Computed values

* layered hexagonal (held flat) AlN with Ca on 8.33% of the cation sites and Zr on 8.33% of the cation sites, clamped to the wurtzite phase's (0001) plane at +1% biaxial strain, one quasi-random Al40Ca4Zr4N48 cell: HSE06 on r²SCAN+rVV10 geometries (remark: not checked against measurements) top of the valence band relative to that in the wurtzite film after aligning at the anion sites 0.83 eV, CBM relative to the wurtzite film's CBM (anion-aligned) -0.01 eV
* held-flat layered hexagonal AlN with 6.25% O substituting on the anion sublattice and 2.08% charge-compensating vacancies on the cation sublattice, clamped to the wurtzite phase's (0001) plane at -2% biaxial strain, Al47N45O3 cell: HSE06 on r²SCAN+rVV10 geometries (remark: not checked against measurements) top of the valence band relative to that in the wurtzite film after aligning at the anion sites 0.56 eV, CBM relative to the wurtzite film's CBM (anion-aligned) 0.75 eV